First-principles data

[r2SCAN+rVV10] AgV4Te8 (space group F-43m): states at the Fermi level per eV per atom of its element (Ag 4d) = 0.15, states at the Fermi level per eV per atom of its element (V 3d) = 0.19, states at the Fermi level per eV per atom of its element (Te 5s) = 0.002, states at the Fermi level per eV per atom of its element (Te 5p) = 0.26
[r2SCAN] MoPt6Al (space group P4/mmm, #123): states at the Fermi level per eV per atom of its element (Mo 4d) = 1.06, states at the Fermi level per eV per atom of its element (Pt 5d) = 0.46, states at the Fermi level per eV per atom of its element (Al 3p) = 0.19
[r2SCAN] Y3SnC (space group Pm-3m, #221): states at the Fermi level per eV per atom of its element (Y 4d) = 0.67, states at the Fermi level per eV per atom of its element (Sn 5s) = 0.003, states at the Fermi level per eV per atom of its element (Sn 5p) = 0.022, states at the Fermi level per eV per atom of its element (C 2p) = 0.048
[r2SCAN] Ba2RuPtGa6 (space group R-3m, #166): states at the Fermi level per eV per atom of its element (Ba 5d) = 0.24, states at the Fermi level per eV per atom of its element (Ru 4d) = 1.02, states at the Fermi level per eV per atom of its element (Pt 5d) = 0.17, states at the Fermi level per eV per atom of its element (Ga 4s) = 0.027, states at the Fermi level per eV per atom of its element (Ga 4p) = 0.28
[r2SCAN] ScMgSb (space group P4/nmm, #129): states at the Fermi level per eV per atom of its element (Sc 3d) = 1.08, states at the Fermi level per eV per atom of its element (Sb 5s) = 0.010, states at the Fermi level per eV per atom of its element (Sb 5p) = 0.18
[r2SCAN] YCo9Si2 (space group I4_1/amd, #141): states at the Fermi level per eV per atom of its element (Y 4d) = 0.50, states at the Fermi level per eV per atom of its element (Co 3d) = 0.70, states at the Fermi level per eV per atom of its element (Si 3p) = 0.34
[r2SCAN] La2NiAu (space group P2_1/m, #11): states at the Fermi level per eV per atom of its element (La 5d) = 0.98, states at the Fermi level per eV per atom of its element (La 4f) = 0.095, states at the Fermi level per eV per atom of its element (Ni 3d) = 0.24, states at the Fermi level per eV per atom of its element (Au 5d) = 0.052
[r2SCAN] BaNiSe2 (space group P4/nmm): states at the Fermi level per eV per atom of its element (Ba 5d) = 0.042, states at the Fermi level per eV per atom of its element (Ni 3d) = 0.49, states at the Fermi level per eV per atom of its element (Se 4p) = 0.22